Calculated properties

At the PET-MAD-S 1.6 (machine-learned potential) level, the (110) face of orthorhombic W2MoSi6 (space group #69) (d_slab = 5.9 Å) shows a surface energy of 2.5 J/m². According to PET-MAD-S 1.6 (machine-learned potential), the (10-10) surface of BaMg2 (space group P63/mmc) (5.6 Å film) has a surface energy of 0.5 J/m². At the PET-OMat-S (machine-learned potential) level, the (010) face of monoclinic FeTi2S2Se2 (space group #12) (d_slab = 8.4 Å) shows a surface energy of 0.6 J/m². According to DFT-PBEsol, the (100) face of MnP-type PdSn (d_slab = 12.3 Å) has a surface energy of 1.4 J/m². According to DFT-PBE, the (11-20) face of rhombohedral ordered AlP0.25As0.25Sb0.5 (space group #160) (d_slab = 6.3 Å) has a surface energy of 0.6 J/m². According to DFT-PBE, the (100) face of orthorhombic ordered Hf0.5Zr0.5Si (space group #31) (d_slab = 7.5 Å) (remark: doubtful: it includes the strain energy of another functional's geometry) has a surface energy of 1.8 J/m². According to r2SCAN+rVV10, the (001) face of body-centered cubic Mo (d_slab = 9.4 Å) (remark: doubtful: it includes the strain energy of another functional's geometry) has a surface energy of 3.8 J/m². In experiments on Mo (Im-3m), the mean surface energy is 1.96 J/m² (solid at melting point). At the DFT-PBEsol level, the (001) face of orthorhombic BiPO4 (space group #63) (d_slab = 3.6 Å) shows a surface energy of 0.4 J/m². According to vdW-DF-cx, the (010) surface of Ru2PAs (space group Pmc21) (13.0 Å film) (remark: doubtful: it includes the strain energy of another functional's geometry) has a surface energy of 2.4 J/m². At the DFT-PBE level, the (010) face of orthorhombic IrPt (space group #59) (d_slab = 11.6 Å) (remark: doubtful: it includes the strain energy of another functional's geometry) shows a surface energy of 2.3 J/m². At the r2SCAN+D3(BJ) level, the (11-20) face of trigonal In3P2As (space group #156) (d_slab = 6.4 Å) (remark: doubtful: it includes the strain energy of another functional's geometry) shows a surface energy of 0.8 J/m². According to DFT (LDA), the (100) face of theta-Al2O3 (d_slab = 11.6 Å) (remark: doubtful: it includes the strain energy of another functional's geometry) has a surface energy of 0.9 J/m². Measurements on Al2O3 (phase not stated) find a mean surface energy of 0.905 J/m² (face). At the DFT (LDA) level, the (11-20) face of rhombohedral ordered In0.5Al0.5Sb (space group #160) (d_slab = 4.5 Å) (remark: doubtful: it includes the strain energy of another functional's geometry) shows a surface energy of 0.5 J/m². According to DFT (LDA), the (001) face of monoclinic ZrO2 (space group #14) (d_slab = 8.0 Å) (remark: doubtful: it includes the strain energy of another functional's geometry) has a surface energy of 1.7 J/m². Experimentally, ZrO2 (monoclinic, P21/c) has a mean surface energy of 2.9 J/m² (surface enthalpy, hydrated surface, averaged over facets, calorimetry on nanoparticles). According to DFT (r2SCAN), the (010) face of orthorhombic NiAuSn8 (space group #21) (d_slab = 5.7 Å) (remark: doubtful: it includes the strain energy of another functional's geometry) has a surface energy of 0.3 J/m². According to DFT (r2SCAN), the (100) face of orthorhombic WHfO4 (space group #31) (d_slab = 9.1 Å) (remark: doubtful: it includes the strain energy of another functional's geometry) has a surface energy of 1.1 J/m². According to DFT (r2SCAN), the (11-20) face of trigonal MgHgZnTe3 (space group #156) (d_slab = 11.2 Å) has a surface energy of 0.3 J/m². At the DFT (r2SCAN) level, the (110) face of tetragonal Ta2V3CN4 (space group #139) (d_slab = 8.4 Å) (remark: doubtful: it includes the strain energy of another functional's geometry) shows a surface energy of 1.2 J/m². According to DFT-PBE, the (111) face of cubic Pd3Li (space group #221) (d_slab = 6.7 Å) has a surface energy of 1.2 J/m². At the DFT-PBEsol level, the (11-20) face of ilmenite-type NaBiO3 (d_slab = 11.2 Å) shows a surface energy of 0.9 J/m². At the SevenNet-l3i5 (machine-learned potential) level, the (001) face of orthorhombic K3Cl2Br (space group #71) (d_slab = 6.9 Å) shows a surface energy of 0.3 J/m². According to DFT-PBEsol, the (001) face of orthorhombic HfTa2Ge2Si4 (space group #21) (d_slab = 20.1 Å) has a surface energy of 2.7 J/m². At the DFT (LDA) level, the (110) surface of GeNiSi (space group F-43m) (3.9 Å film) (remark: doubtful: it includes the strain energy of another functional's geometry) shows a surface energy of 1.3 J/m². At the PET-OMat-S+D3(BJ) (machine-learned potential) level, the (010) surface of NbVO5 (space group Cm) (3.7 Å film) shows a surface energy of 0.6 J/m².